DFT results

In$_{2}$S$_{2}$Se [I4$_{1}$md] by r²SCAN+rVV10 and r²SCAN -> largest shear thickness coupling k2 3.4 %, largest clamped film e31f 0.23 C/m², largest harvesting figure 0.9 GPa
GeO$_{4}$PbSr [P2$_{1}$2$_{1}$2$_{1}$] by r²SCAN -> largest shear thickness coupling k2 1.9 %, largest clamped film e31f 0.37 C/m², largest harvesting figure 0.9 GPa
NbOBr3 [P-421m] by r²SCAN+rVV10 and r²SCAN -> largest shear thickness coupling k2 0.0 %, largest clamped film e31f 0.02 C/m², largest harvesting figure 0.01 GPa
AlNiS$_{7}$Sm$_{3}$ [P6$_{3}$] by r²SCAN and HSE06 -> largest shear thickness coupling k2 5.2 %, largest clamped film e31f 0.56 C/m², largest harvesting figure 2.2 GPa
Bi$_{2}$NbRh$_{2}$Y [Pmn2$_{1}$] by r²SCAN -> largest shear thickness coupling k2 2.0 %, largest clamped film e31f 0.58 C/m², largest harvesting figure 1.4 GPa
CuNiO$_{12}$V$_{4}$ [C2] by r²SCAN+U and HSE06 -> largest shear thickness coupling k2 0.6 %, largest clamped film e31f 0.23 C/m², largest harvesting figure 0.5 GPa
Mg2Cd3Se5 [I-4m2] by r²SCAN+rVV10 and r²SCAN -> largest shear thickness coupling k2 3.2 %, largest clamped film e31f 0.26 C/m², largest harvesting figure 0.9 GPa
Mg$_{7}$Mn$_{5}$O$_{12}$ [P3m1] by r²SCAN+U and HSE06 -> largest shear thickness coupling k2 0.0 %, largest clamped film e31f 0.00 C/m², largest harvesting figure 0 GPa
wurtzite cadmium telluride by r²SCAN+rVV10 and r²SCAN -> largest shear thickness coupling k2 0.6 %, largest clamped film e31f 0.14 C/m², largest harvesting figure 0.2 GPa
ordered Mg$_{0.25}$Cd$_{0.75}$Se [P-43m] by r²SCAN+rVV10 and r²SCAN -> largest shear thickness coupling k2 2.9 %, largest clamped film e31f 0.25 C/m², largest harvesting figure 0.8 GPa
BCl$_{2}$CsO$_{3}$Zn$_{2}$ [R32] by r²SCAN -> largest shear thickness coupling k2 1.3 %, largest clamped film e31f 0.17 C/m², largest harvesting figure 0.68 GPa
stannite-type CuGaSe$_{4}$Zn$_{2}$ by r²SCAN -> largest shear thickness coupling k2 0.0 %, largest clamped film e31f 0.01 C/m², largest harvesting figure 0 GPa
As$_{2}$FeO$_{8}$Y [I-4m2] by r²SCAN+U and HSE06 -> largest shear thickness coupling k2 5.9 %, largest clamped film e31f 1.11 C/m², largest harvesting figure 5.3 GPa
AgGaSe$_{4}$Si [I-4] by r²SCAN+rVV10 and r²SCAN -> largest shear thickness coupling k2 1.3 %, largest clamped film e31f 0.18 C/m², largest harvesting figure 0.4 GPa
O$_{7}$SeTeZn$_{2}$ [P2$_{1}$] by r²SCAN -> largest shear thickness coupling k2 6.4 %, largest clamped film e31f 0.47 C/m²
Zn5In2Te8 [I-4m2] by r²SCAN+rVV10 and r²SCAN -> largest shear thickness coupling k2 0.0 %, largest clamped film e31f 0.02 C/m², largest harvesting figure 0 GPa
PdSSn [P2$_{1}$3] by r²SCAN -> largest shear thickness coupling k2 0.0 %, largest clamped film e31f 0.08 C/m², largest harvesting figure 0.02 GPa
Mg4Se3S [R3m] by r²SCAN+rVV10 and r²SCAN -> largest shear thickness coupling k2 4.2 %, largest clamped film e31f 0.27 C/m², largest harvesting figure 1.3 GPa
CdCu$_{2}$GeS$_{2}$Te$_{2}$ [C2] by r²SCAN -> largest shear thickness coupling k2 0.2 %, largest clamped film e31f 0.12 C/m², largest harvesting figure 0.1 GPa
Gd$_{5}$O$_{24}$Y$_{11}$ [P1] by r²SCAN and HSE06 -> largest shear thickness coupling k2 0.0 %, largest clamped film e31f 0.01 C/m², largest harvesting figure 0 GPa
Cd4Te3Se [Pmm2] by r²SCAN+rVV10 and r²SCAN -> largest shear thickness coupling k2 0.8 %, largest clamped film e31f 0.13 C/m², largest harvesting figure 0.2 GPa
AgZn2GaTe4 [I-42m] by r²SCAN+rVV10 and r²SCAN -> largest shear thickness coupling k2 0.1 %, largest clamped film e31f 0.07 C/m², largest harvesting figure 0.05 GPa
CuGeLa$_{3}$Se$_{7}$ [P6$_{3}$] by r²SCAN+rVV10 and r²SCAN -> largest shear thickness coupling k2 5.1 %, largest clamped film e31f 0.72 C/m², largest harvesting figure 3.4 GPa
BiCaO$_{3}$ [R3] by r²SCAN -> largest shear thickness coupling k2 7.5 %, largest clamped film e31f 1.03 C/m², largest harvesting figure 4.7 GPa
PtSeSn [Pca2$_{1}$] by r²SCAN -> largest shear thickness coupling k2 0.3 %, largest clamped film e31f 0.27 C/m², largest harvesting figure 0.28 GPa
Ga2TeSe2 [Cc] by r²SCAN+rVV10 and r²SCAN -> largest shear thickness coupling k2 1.4 %, largest clamped film e31f 0.24 C/m², largest harvesting figure 0.48 GPa
Pr(HCO2)3 [R3m] by r²SCAN -> largest shear thickness coupling k2 4.5 %, largest clamped film e31f 0.39 C/m², largest harvesting figure 2.3 GPa
GeInO$_{6}$Sb [P4$_{2}$nm] by r²SCAN -> largest shear thickness coupling k2 0.2 %, largest clamped film e31f 0.17 C/m², largest harvesting figure 0.26 GPa
ordered CuIn$_{0.5}$Ga$_{0.5}$S$_{2}$ [I-42m] by r²SCAN -> largest shear thickness coupling k2 1.3 %, largest clamped film e31f 0.24 C/m², largest harvesting figure 0.6 GPa
ferroelectric strontium bismuth niobate by r²SCAN -> largest shear thickness coupling k2 53.8 %, largest clamped film e31f 3.67 C/m², largest harvesting figure 16.9 GPa
barium triselenide [P-42$_{1}$m] by r²SCAN+rVV10 and r²SCAN -> largest shear thickness coupling k2 1.2 %, largest clamped film e31f 0.26 C/m², largest harvesting figure 0.6 GPa
zinc-blende boron nitride by r²SCAN -> largest shear thickness coupling k2 3.1 %, largest clamped film e31f 0.97 C/m², largest harvesting figure 15.2 GPa